Simulation summary

PET-MAD-S 1.6 (machine-learned potential) gives SrHfP2 (strontium hafnium phosphide) [R3m, no. 160] a bulk modulus of 80 GPa.

r²SCAN gives Ta3MoW2Al2 intermetallic [I4mm, no. 107] a bulk modulus of 212 GPa.

GGA-PBEsol gives ordered MnAl0.5Ga2.5 [C222, no. 21] a bulk modulus of 113 GPa.

PET-OMAD-S (machine-learned potential) gives La2AuZnSi2 (lanthanum gold zinc silicide) [P-6m2, no. 187] a bulk modulus of 84 GPa.

GGA-PBEsol predicts that FeCo4Pt5 intermetallic [Pmmm, no. 47] has a bulk modulus of 246 GPa.

SevenNet-0 (machine-learned potential) predicts that RbAgPtF6 (rubidium silver platinum fluoride) [P312, no. 149] has a bulk modulus of 20 GPa.

GGA-PBEsol gives CrIrCo2 intermetallic [Cmcm, no. 63] a bulk modulus of 295 GPa.

GGA-PBEsol gives Cd2YAg intermetallic [Imm2, no. 44] a bulk modulus of 79 GPa.

PET-MAD-S 1.6 (machine-learned potential) predicts that Pd2AgSb (palladium silver antimonide) [Fm-3m, no. 225] has a bulk modulus of 149 GPa.

PET-OMAD-S (machine-learned potential) gives Rh2Ag2Cu10TaAl [Fmm2, no. 42] a bulk modulus of 162 GPa.

GGA-PBEsol predicts that MnPt5 intermetallic [C2/m, no. 12] (remark: not the ground state) has a bulk modulus of 254 GPa.

PET-OMat-S (machine-learned potential) gives Fe4Co3 intermetallic [I4/mmm, no. 139] a bulk modulus of 177 GPa.

GGA-PBEsol predicts that VTaNbC3 (vanadium tantalum niobium carbide) [P3m1, no. 156] has a bulk modulus of 325 GPa.

GGA-PBEsol predicts that Cs2IrFCl5 [I4mm, no. 107] has a bulk modulus of 11 GPa.

PET-OMAD-S (machine-learned potential) gives Y4GaAu3 intermetallic [Cm, no. 8] a bulk modulus of 78 GPa.

PET-OMat-S (machine-learned potential) predicts that Mn3Fe4Co2Ni [Pmmm] has a bulk modulus of 72 GPa.

GGA-PBEsol predicts that Pd2In intermetallic [C2/m, no. 12] has a bulk modulus of 157 GPa.

PET-OMAD-S (machine-learned potential) predicts that GaAl3As3Bi [R3m, no. 160] has a bulk modulus of 57 GPa.

PET-OMat-S (machine-learned potential) gives NaGeSb [P6_3mc, no. 186] a bulk modulus of 28 GPa.

GGA-PBEsol gives MnIrCoGe (manganese iridium cobalt germanide) [F-43m, no. 216] a bulk modulus of 235 GPa.

MACE-MPA-0 (machine-learned potential) predicts that SrTlO2Br [P21/m] has a bulk modulus of 32 GPa.

PET-OMat-S+D3(BJ) (machine-learned potential) gives ordered Ga0.5Al0.5Te0.375Se0.125S0.5 [P3m1, no. 156] a bulk modulus of 28 GPa.

HSE06 gives Mg2AlNb6C3 (magnesium aluminum niobium carbide) [Cm, no. 8] a bulk modulus of 154 GPa.

PET-OMat-S (machine-learned potential) gives VTaO4 (vanadium tantalum oxide) [P2_1/c, no. 14] a bulk modulus of 204 GPa.

SevenNet-0 (machine-learned potential) predicts that Sc2Al3SiGe [Cm, no. 8] has a bulk modulus of 87 GPa.

GGA-PBEsol predicts that Ni2AgIn2 intermetallic [P3m1, no. 156] has a bulk modulus of 117 GPa.

r2SCAN+D3(BJ) gives Mg4TeSeCl4 [C2/m] a bulk modulus of 31 GPa.

EAM (force field) predicts that TiMoCu intermetallic [P4/nmm, no. 129] has a bulk modulus of 141 GPa.

GGA-PBEsol predicts that Pd3Cu7 intermetallic [C2/m, no. 12] has a bulk modulus of 179 GPa.

MACE-MPA-0 (machine-learned potential) predicts that CaIr2SiGe [P4/nmm, no. 129] has a bulk modulus of 142 GPa.

GGA-PBEsol predicts that LuGaB2O6 [R-3, no. 148] has a bulk modulus of 178 GPa.

HSEsol gives LaPt3B (lanthanum platinum boride) [P4mm, no. 99] a bulk modulus of 192 GPa.